Calculated properties

[PBE0@PBE] ordered Na₂S₀.₅Se₀.₅ (space group P4/mmm), (001) plane strained biaxially by -2%: calculated electronic band gap = 3.92 eV
[HSEsol] Al₃As₂Sb (space group P3m1), at the lattice parameters of Al₃P₂Sb: calculated electronic band gap = 1.06 eV
[r2SCAN+rVV10] ordered Mo₀.₇₅W₀.₂₅Te₂ (space group Imm2), (010) plane strained biaxially by +1%: calculated electronic band gap = 0.81 eV
[r2SCAN+rVV10] molybdenum iron cobalt boride (Mo₄FeCoB₄) (space group P4/m), (110)-plane biaxial strain: +2%, cell clamped out of plane: calculated electronic band gap = 0.00 eV